Simulation summary

Formula; Case; Theory; Remark; Result
cation–anion codoped Pca2₁ Hf0.5Zr0.5O2 (Sc on 3.12% of cation sites, H on 1.56% of anion sites); cell and ions relaxed to zero stress, single Zr16Hf15ScO63H SQS cell; r²SCAN+rVV10; -; "mean Bader charge of Sc 2.11 e; mean Bader charge of Hf 2.73 e; mean Bader charge of Zr 2.69 e; mean Bader charge of O -1.36 e; mean Bader charge of H -0.65 e"
polar orthorhombic ZrO2 (space group 29) with cation-site Sc at 12.5% and compensating O vacancies on 3.12% of the O sublattice; film orientation (111), 0% biaxial strain, Zr28Sc4O62 simulation cell, one quasi-random structure; r²SCAN+rVV10; the polar phase is strongly distorted; "mean Bader charge of Sc 2.12 e; mean Bader charge of Zr 2.68 e; mean Bader charge of O -1.35 e"
Hf0.5Zr0.5O2 (polar orthorhombic, No. 29) doped with Sc and W on 12.5% and 6.25% of the cation sites respectively; cell and ions relaxed to zero stress, single Hf13Zr13Sc4W2O64 SQS cell; r²SCAN+rVV10; -; "mean Bader charge of Sc 2.14 e; mean Bader charge of Hf 2.73 e; mean Bader charge of Zr 2.68 e; mean Bader charge of W 3.13 e; mean Bader charge of O -1.33 e"